We ran DFT-r2SCAN on N(O) in hafnium oxide (Hf6O) [#12] (1 out of 4) and found that its substitution energy is 1.78 eV.

We ran GAM on Mo substituting for Sn in Ta3Sn [Pm-3n] (1 in 8) (remark: doubtful: it includes the strain energy of another functional's geometry) and found that its substitution energy is 0.34 eV.

When Si(P) in a sheet of RhPCl2 (1 out of 9) is calculated with MACE-MPA-0+D3(BJ) (machine-learned potential), the substitution energy is -0.09 eV.

When P(O) in Sn2OF5 [#12] (1 out of 4) is calculated with DFT-r2SCAN, the substitution energy is 5.39 eV.

We ran rVV10 on Sb(Te) (site 3 of 3) in monoclinic TaTe2 [#12] (1 out of 18) and found that its substitution energy is 0.84 eV.

We ran OFR2 on Ga(Co) in Nb-Fe-Co compound Nb2Fe3Co [#166] (1 out of 4) (remark: doubtful: it includes the strain energy of another functional's geometry) and found that its substitution energy is -0.90 eV.

When S substituting for Se (site 1 of 3) in Sn5TeSe5 [P-1] (1 in 15) is calculated with DFT-PBEsol, the substitution energy is 0.02 eV.

When Lu(La) in lanthanum iridium copper phosphide (La2Ir4CuP3) [#115] (1 out of 6) is calculated with rev-vdW-DF2 (remark: doubtful: it includes the strain energy of another functional's geometry), the substitution energy is 0.36 eV.

When Cd(Ga) in chromium gallium nitride (Cr3GaN) [#166] (1 out of 7) is calculated with SevenNet-l3i5 (machine-learned potential), the substitution energy is 0.55 eV.

We ran MACE-MPA-0 (machine-learned potential) on Zr(Ga) in Cr2GaC MAX phase [#194] (1 out of 8) and found that its substitution energy is -0.27 eV.

When As(S) in ordered CdS0.25Se0.75 [#25] (1 out of 4) is calculated with vdW-DF2 (remark: doubtful: it includes the strain energy of another functional's geometry), the substitution energy is 2.16 eV.

When Cl(Te) in Ga2Se2Te [#109] (1 out of 8) is calculated with PET-OMAD-S (machine-learned potential), the substitution energy is -0.53 eV.

When Zr(Hf) in Sc-Hf-Pd compound Sc3HfPd4 [#166] (1 out of 4) is calculated with r2SCAN+SOC, the substitution energy is 0.10 eV.

When P(C) (next to 2 Nb, 2 Ta and 2 Ti) in ordered TiTa0.5Nb0.5C2 [#139] (1 out of 16) is calculated with r2SCAN+rVV10+SOC, the substitution energy is 1.93 eV.

We ran DFT-HSE06 on Bi(Sn) (next to 2 Ge and 2 Sn) in ordered Si0.5Ge0.25Sn0.25 [#25] (1 out of 8) and found that its substitution energy is 0.97 eV.

We ran DFT-HSE06 on Rb substituting for K in KTlCl2 [P4/mmm] (1 in 8) (remark: doubtful: it includes the strain energy of another functional's geometry) and found that its substitution energy is -0.02 eV.

When Co(Ni) (8-fold site) in Ni3Sb2As2 [#14] (1 out of 12) is calculated with r2SCAN+rVV10 (remark: doubtful: it includes the strain energy of another functional's geometry), the substitution energy is 0.30 eV.

When In substituting for Zn in Sc2ZnO4 [Fd-3m] (1 in 4) is calculated with SevenNet-0 (machine-learned potential), the substitution energy is 0.57 eV.

When Ti(W) in W-Mn-Ru compound WMn4Ru [#216] (1 out of 4) is calculated with DFT-PBEsol, the substitution energy is -0.42 eV.

When B(N) (next to 3 Ta and 2 Y) in yttrium tantalum nitride (YTa2N4) [#63] (1 out of 24) is calculated with DFT-PBEsol, the substitution energy is 3.82 eV.

When W(Ru) in marcasite-type RuN2 (1 out of 8) is calculated with r2SCAN+rVV10, the substitution energy is -0.46 eV.

When Ga(Cu) in 3R delafossite YCuO2 (1 out of 13) is calculated with PET-OMat-S (machine-learned potential), the substitution energy is 0.05 eV.

When Ga(Si) (site 5 of 5) in W3Si5C8 [#8] (1 out of 10) is calculated with MACE-MPA-0 (machine-learned potential) (remark: doubtful: it relaxed to a cell whose proportions differ from the given one's by over 8%), the substitution energy is 1.25 eV.

When S(N) (3-fold site) in hexagonal W2N3 (1 out of 24) is calculated with DFT (LDA) (remark: doubtful: it includes the strain energy of another functional's geometry), the substitution energy is -1.52 eV.